Q: What does r2SCAN with HSE06 band edges give for a P atom occupying an O lattice site in ZnInGaO₄ [#160] (on the 3a site with 3 Ga neighbours at a mean 1.91 Å, in the growth that favours it most, with chemical potentials relative to the elements of -1.35 eV for P and -3.07 eV for O) (remark: a lower state may be missing; an unsure finite-size correction; not checked against measurements)?
A: The E_f(q = +5, E_F = E_VBM) is -5.99 eV and the E_f(q = +3, E_F = E_VBM) is -2.47 eV.

Task: estimate the r2SCAN with HSE06 band edges result for a Sb atom occupying a Li lattice site in ferroelectric LiTaO₃ [#161] (in the growth that favours it most, with chemical potentials relative to the elements of 0 eV for Sb and -2.64 eV for Li) (remark: an unsure finite-size correction; not checked against measurements).
Answer: E_f(q = +4, E_F = E_VBM) -11.31 eV and defect formation energy at mid-gap -0.44 eV

Q: What does r2SCAN+rVV10 with HSE06 band edges give for P on W's site in 2H-WSe2 [P63/mmc] (in the growth that favours it most, with chemical potentials relative to the elements of -0.17 eV for P and -1.83 eV for W) (remark: not checked against measurements)?
A: The E_f(q = 0, E_F = E_VBM) is 2.63 eV, the E_f(q = -1, E_F = E_VBM) is 3.16 eV and the defect formation energy at mid-gap is 2.41 eV.

Q: What does r2SCAN with HSE06 band edges give for a C atom occupying a Ti lattice site in rhombohedral BaTiO₃ (in the growth that favours it most, with chemical potentials relative to the elements of 0 eV for C and -4.83 eV for Ti) (remark: not checked against measurements)?
A: The E_f(q = +4, E_F = E_VBM) is -0.99 eV, the E_f(q = +3, E_F = E_VBM) is -0.17 eV, the E_f(q = +2, E_F = E_VBM) is 1.24 eV, the E_f(q = 0, E_F = E_VBM) is 2.21 eV, the E_f(q = -2, E_F = E_VBM) is 10.95 eV and the defect formation energy at mid-gap is 2.21 eV.